First-principles data

Ag2Al2SeS3 (#5) | B3LYP (remark: without LO-TO splitting) | top optical phonon 416 cm-1